With r²SCAN, we obtain for the (101) surface of Mg2OS (Pmmn) (ending in S over MgO) an offset of occupied surface levels above the VB edge of 0.11 eV, a lowest empty surface level below the bottom of the conduction band of 0.66 eV and a direction-averaged surface stress (tensile positive) of 0.9 N/m.

Calculations on the (1 0 0) surface of BaVOF$_4$ (Fdd2, #43) (outermost layer OF (out of OF$_3$), subsurface 2 F (out of OF$_3$) and Ba$_2$V$_2$F$_2$) with r²SCAN+U yield an offset of occupied surface levels above the VB edge of 0.55 eV and a direction-averaged surface stress (tensile positive) of 0.7 N/m.

Calculations on the (0 0 1) surface of C$_{13}$H$_{14}$Cl$_2$N$_2$Zn (P2$_1$/m, #11) (outermost layer Cl, subsurface 2 H) with r²SCAN+rVV10 yield an offset of occupied surface levels above the VB edge of 0.35 eV and a direction-averaged surface stress (tensile positive) of 0.0 N/m.

Calculations on the (2$\bar{1}$$\bar{1}$4) surface of CoSnTeO$_6$ (P$\bar{3}$1c, #163) (outermost layer a half-occupied layer of O, subsurface a half-occupied layer of O and O) with r²SCAN+U yield an offset of occupied surface levels above the VB edge of 0.64 eV and a direction-averaged surface stress (tensile positive) of 1.0 N/m.

With r²SCAN+rVV10, we obtain for the (1 0 0) surface of Cs$_2$PdH$_4$ (P4$_2$/mnm, #136) (outermost layer H, subsurface Cs$_2$PdH$_2$) an offset of occupied surface levels above the VB edge of 0.29 eV and a direction-averaged surface stress (tensile positive) of 0.1 N/m.

With r²SCAN, we obtain for the (100) surface of CaCN2 (Pnma) (ending in N over Ca) an offset of occupied surface levels above the VB edge of 0.25 eV, a lowest empty surface level below the bottom of the conduction band of 0.34 eV and a direction-averaged surface stress (tensile positive) of -0.5 N/m.

Calculations on the (110) surface of NH4BePO4 (Pna21) (ending in half a plane of O over 2 H) with r²SCAN yield an offset of occupied surface levels above the VB edge of 0.64 eV, a lowest empty surface level below the bottom of the conduction band of 0.27 eV and a direction-averaged surface stress (tensile positive) of 0.1 N/m.

Calculations on the (1 1 0) surface of K$_4$B$_{10}$O$_{15}$(OH)$_4$ (C2/c, #15) (outermost layer a half-occupied layer of O, subsurface H, O (out of B$_2$O$_5$), B (out of KB$_2$OH), O (out of 3 O), a half-occupied layer of B, 2 O (out of 3 O), KBOH (out of KB$_2$OH), B$_2$O$_4$ (out of B$_2$O$_5$), BH, B, a half-occupied layer of O and K$_2$BO$_3$) with r²SCAN yield an offset of occupied surface levels above the VB edge of 1.25 eV, a lowest empty surface level below the bottom of the conduction band of 0.22 eV and a direction-averaged surface stress (tensile positive) of 0.1 N/m.

Calculations on the (01$\bar{1}$2) surface of SrNi$_2$(AsO$_4$)$_2$ (R$\bar{3}$, #148) (outermost layer O, subsurface Ni) with r²SCAN+U yield an offset of occupied surface levels above the VB edge of 0.19 eV, a lowest empty surface level below the bottom of the conduction band of 0.44 eV and a direction-averaged surface stress (tensile positive) of 0.9 N/m.

Calculations on the (0 1 0) surface of BaCaMgSbAs (Cmc2$_1$, #36) (outermost layer Ba, subsurface Sb) with r²SCAN+rVV10 yield an offset of occupied surface levels above the VB edge of 0.12 eV and a direction-averaged surface stress (tensile positive) of 0.4 N/m.

Calculations on the (10$\bar{1}$0) surface of Ba$_3$Nb$_6$Si$_4$O$_{26}$ (P$\bar{6}$2m, #189) (outermost layer 2 O, subsurface Ba) with r²SCAN yield an offset of occupied surface levels above the VB edge of 1.16 eV and a direction-averaged surface stress (tensile positive) of 1.6 N/m.

With r²SCAN, we obtain for the (112) surface of PbZrO4 (I41/a) (ending in 2 O over O) an offset of occupied surface levels above the VB edge of 0.29 eV, a lowest empty surface level below the bottom of the conduction band of 0.35 eV and a direction-averaged surface stress (tensile positive) of 3.6 N/m.

Calculations on the (11$\bar{2}$0) surface of hexagonal SrNiO$_3$ (P6$_3$/mmc, #194) (outermost layer O, subsurface SrNiO) with r²SCAN+U yield an offset of occupied surface levels above the VB edge of 0.57 eV and a direction-averaged surface stress (tensile positive) of -0.4 N/m.

Calculations on the (0 1 0) surface of ZnAlON (Pca2$_1$, #29) (outermost layer ZnO, subsurface AlN) with r²SCAN yield an offset of occupied surface levels above the VB edge of 0.11 eV and a direction-averaged surface stress (tensile positive) of -0.1 N/m.

With r²SCAN, we obtain for the (11-20) surface of γ-MnS (P63mc) (ending in MnS over MnS) an offset of occupied surface levels above the VB edge of 0.23 eV and a direction-averaged surface stress (tensile positive) of 0.2 N/m.

With r²SCAN, we obtain for the (1 0 0) surface of CaGa$_2$O$_4$ (P2$_1$/c, #14) (outermost layer O, subsurface Ca) an offset of occupied surface levels above the VB edge of 0.69 eV and a direction-averaged surface stress (tensile positive) of -0.3 N/m.